DFT results

We ran DFT (PBEsol) on a thin (100)-oriented layer of Pd$_2$PtCo$_3$ (about 11 Å thick (on the ordered crystal's own axes), with Ni for the outermost Pd) and found that its density of states within about 0.2 eV of the Fermi level is 1.186 states/eV per atom, its spin polarisation near the Fermi level is -72.45 % and its largest spin moment on one atom is 1.940 μB.

We ran DFT (PBEsol) on a thin (101)-oriented layer of CaGe$_3$ (about 13 Å thick, with Ga for the outermost Ge) and found that its density of states within about 0.2 eV of the Fermi level is 0.362 states/eV per atom.

When a (11$\bar{2}$0)-oriented surface of GaTi$_4$C$_2$Se (P$\bar{6}$m2) (7.8 Å film) is calculated with r2SCAN meta-GGA, the density of states within about 0.2 eV of the Fermi level is 0.628 states/eV per atom.

When a thin (10$\bar{1}$0)-oriented layer of Ni$_5$Mn (about 7 Å thick ({11-20} on the underlying hexagonal axes)) is calculated with HSE06 hybrid DFT, the density of states within about 0.2 eV of the Fermi level is 0.279 states/eV per atom, the spin polarisation near the Fermi level is -23.93 % and the largest spin moment on one atom is 3.934 μB.

When Ni$_3$GeSe$_4$ (I$\bar{4}$2m) is calculated with SG4, the density of states within about 0.2 eV of the Fermi level is 0.735 states/eV per atom.

We ran mBEEF on an isolated sheet of BiHfTe (R$\bar{3}$m) (2 layers) and found that its density of states within about 0.2 eV of the Fermi level is 0.429 states/eV per atom.

We ran HSE06 hybrid DFT on a (110)-oriented surface of Ni$_2$PtFeMn$_2$ (P4mm) (7.7 Å film) (remark: doubtful: the run may have ended in a false, metastable or unconverged electronic or spin state) and found that its density of states within about 0.2 eV of the Fermi level is 0.190 states/eV per atom, its spin polarisation near the Fermi level is 16.85 % and its largest spin moment on one atom is 4.436 μB.

We ran HSE06 hybrid DFT on the (10-10) surface of V3W3Ge2 (R32) (3.9 Å film) and found that its density of states within about 0.2 eV of the Fermi level is 0.577 states/eV per atom.